Calculated properties

Formula & Space group & Case & Functional & Remark & Result \\
\hline
Mg-Ag-Cu compound MgAg$_{2}$Cu & - & (100) thin film, about 10 Å thick ({110} on the underlying tetragonal axes) & PBEsol & - & calculated bandgap energy 0.00 eV \\
TiVO4 & Pmc21 & neutral Ti vacancy, 24-atom cell & PBEsol & - & density of states within about 0.4 eV of the Fermi energy 0.009 states/eV per atom; net μ$_{spin}$ per cell 0.000 μ_B; maximum atom-resolved spin moment 0.000 μ_B \\
mitrofanovite Pt$_{3}$Te$_{4}$ & R$\bar{3}$m, rhombohedral & I incorporated on the Te sublattice (site 1 of 2), 1 in 16 & optB88-vdW & - & density of states within about 0.4 eV of the Fermi energy 0.367 states/eV per atom \\
Sn$_{3}$SiGe & R3m, rhombohedral & - & r²SCAN & - & volume per atom 29.4 Å³/atom \\
hafnium zirconium carbide (HfZr$_{3}$C$_{4}$) & R$\bar{3}$m, rhombohedral & P incorporated on the C sublattice (next to 6 Zr), 1 in 16 & r²SCAN & - & density of states within about 0.4 eV of the Fermi energy 0.145 states/eV per atom \\
LiNi2IO6 & R3 & neutral Li vacancy, 40-atom cell, from the pure elements & HSE06 & doubtful: it includes the strain energy of another functional's geometry & defect formation energy 5.48 eV \\
scandium palladium arsenide (ScPd$_{4}$As$_{2}$) & P4$_{2}$/mnm, tetragonal & Pb incorporated on the As sublattice, 1 in 8 & HSE06 & - & energy of substitution 1.11 eV \\
Lu-Cd compound LuCd & - & (110) thin film, about 13 Å thick, with In for the outermost Cd & HISS+SOC & - & calculated bandgap energy 0.00 eV \\
Ca4Ir2Rh2AlGa & C2 & - & HSE12s & - & volume per atom 20.3 Å³/atom \\
HfNb2VN4 & P3m1 & (11-20) surface, 4.4 Å film & PBEsol & - & E$_{surf}$ 2.63 J/m² \\
CaSnO3 & P21/c & neutral Ca vacancy, 40-atom cell & LDA & - & net μ$_{spin}$ per cell 2 μ_B; maximum atom-resolved spin moment 0.425 μ_B \\
Ti-Ta-Ir compound TiTaIr$_{2}$ & P4/mmm, tetragonal & - & r²SCAN+SOC & doubtful: it includes the strain energy of another functional's geometry & formation energy -0.80 eV atom⁻¹ \\
iridium cobalt germanide (IrCoGe$_{4}$) & P4/mmm, tetragonal & (1 0 1) slab, 13.3 Å film & LDA & doubtful: it includes the strain energy of another functional's geometry & E$_{surf}$ 1.08 J/m² \\
HO2RbS & C2/m & point defect N_O (site 2 of 3), 1 out of 16 & mBEEF & - & calculated widest band gap in the vicinity of the Fermi level 2.755 eV; calculated energy separation between the highest filled and lowest empty states 1.059 eV \\
barium aluminum titanium oxide (BaAl$_{2}$Ti$_{2}$O$_{8}$) & P$\bar{3}$, trigonal & - & rigid-ion Morse (force field) & - & G$_{VRH}$ 30.72 GPa; isotropic Young's modulus in the Voigt–Reuss–Hill (VRH) scheme 79.76 GPa; elastic tensor component C$_{11}$ 126.4 GPa; elastic tensor component C$_{12}$ 56.90 GPa; elastic tensor component C$_{13}$ 35.77 GPa; elastic tensor component C$_{33}$ 95.01 GPa \\
Mg$_{2}$GeO$_{4}$ & Fd$\bar{3}$m, cubic & H incorporated on the O sublattice, 1 in 32 & DD-RSH-CAM & - & calculated energy separation between the highest filled and lowest empty states 3.506 eV; net μ$_{spin}$ per cell 1 μ_B; maximum atom-resolved spin moment 0.348 μ_B \\
Nb-Pt-Pd compound NbPt$_{2}$Pd$_{6}$ & C2/m, monoclinic & (1 0 0) slab, 11.1 Å film & PBEsol & - & E$_{surf}$ 1.97 J/m² \\
indium gallium arsenide (In$_{6}$GaAs$_{7}$) & I$\bar{4}$m2, tetragonal & - & HSE06 & - & calculated widest band gap in the vicinity of the Fermi level 0.415 eV; calculated energy separation between the highest filled and lowest empty states 0.415 eV \\
Cs2NaTiBr6 & - & (110) film, about 8 Å thick & PBEsol & - & VBM depth below vacuum 4.00 eV \\
Ti-Nb-Zn compound Ti$_{4}$Nb$_{4}$Zn & I4/mmm, tetragonal & (1 0 0) slab, 14.0 Å film & r²SCAN+rVV10 & - & density of states within about 0.2 eV of the Fermi energy 1.211 states/eV per atom \\
Co-Pt compound CoPt$_{8}$ & I4/mmm, tetragonal & - & MACE-MPA-0 (machine-learned potential) & - & elastic tensor component C$_{44}$ 95.02 GPa; ν$_{VRH}$ 0.373; polycrystalline longitudinal sound velocity 4.225 km/s; transverse elastic wave velocity in the polycrystal 1.903 km/s; elastic Debye temperature θ$_{D}$ 257.6 K \\
Sc2W2C3 & C2/m & (001) surface, 15.5 Å film & HSE06 & doubtful: it includes the strain energy of another functional's geometry & E$_{surf}$ 2.41 J/m² \\
Sc-Pd-Ag-In compound Sc$_{4}$Pd$_{2}$AgIn & R$\bar{3}$m, rhombohedral & neutral H interstitial, 32-atom cell & vdW-DF2 & - & density of states within about 0.4 eV of the Fermi energy 0.887 states/eV per atom \\
Mg$_{2}$SiGeP$_{2}$As$_{2}$ & C2, monoclinic & - & LDA & - & calculated bandgap energy 1.23 eV \\